Simulation summary

As measured, Bi2Te3 (R-3m) has an ionisation energy of 5.3 eV (photoemission threshold).
Task: estimate the r2SCAN result for a freestanding sheet of Bi₂Te₃ (space group R3̄m) (1 monolayer).
Answer: ionization potential 5.6 eV

Task: estimate the LDA result for a freestanding sheet of PbSiN₂ (space group P3m1) (1 monolayer) (remark: doubtful).
Answer: ionization potential 6.3 eV

Q: What does HSE06@PBE give for the (010) surface of HfSiO4 (space group Cmmm) (6.5 Å film)?
A: The ionization potential is 8.6 eV.

Task: estimate the PBE result for a trigonal LiNbO₃(112̄0) slab (slab thickness = 5.2 Å).
Answer: ionization potential 6.3 eV